Calculated properties

r2SCAN meta-GGA gives ordered MgS0.5Te0.5 [R3m] an elastic tensor component C33 of 84.29 GPa, an elastic tensor component C44 of 13.71 GPa, a ν_VRH of 0.337, a longitudinal wave velocity of the polycrystalline aggregate of 4.711 km s⁻¹, a polycrystalline transverse sound velocity of 2.337 km s⁻¹ and an elastic Debye temperature θD of 257.9 K.

DFT (PBEsol) gives K2NiF4-type Ba2O4Zr an elastic tensor component C33 of 203.2 GPa and an elastic tensor component C44 of 45.59 GPa.

DFT (PBE) gives Ca2O6TiZr [P4/mmm] (on the lattice of Sr2ZrTiO6) an elastic tensor component C33 of 277.8 GPa and an elastic tensor component C44 of 73.00 GPa.

DFT (PBE) predicts that AlNi2PTi2 [R3m] has an elastic tensor component C33 of 264.4 GPa and an elastic tensor component C44 of 76.01 GPa.

DFT (PBEsol) gives ordered Hg0.5Zn0.5S [P3m1] an elastic tensor component C33 of 124.1 GPa and an elastic tensor component C44 of 19.75 GPa.

DFT (PBE) gives ordered AlAs0.5Sb0.5 [P3m1] an elastic tensor component C33 of 120.9 GPa, an elastic tensor component C44 of 26.23 GPa, a ν_VRH of 0.259, a HV (empirical estimate) of 4.856 GPa, a longitudinal wave velocity of the polycrystalline aggregate of 5.050 km s⁻¹ and a polycrystalline transverse sound velocity of 2.878 km s⁻¹.

r2SCAN+D3(BJ) predicts that Cd2SSe [P-4m2] has an elastic tensor component C33 of 69.17 GPa, an elastic tensor component C44 of 23.27 GPa, a ν_VRH of 0.379, a longitudinal wave velocity of the polycrystalline aggregate of 3.897 km s⁻¹, a polycrystalline transverse sound velocity of 1.720 km s⁻¹ and an elastic Debye temperature θD of 193.7 K.

GFN1-xTB (tight binding) predicts that Mo2S8TaW [P-6m2] has an elastic tensor component C33 of 89.26 GPa and an elastic tensor component C44 of 7.05 GPa.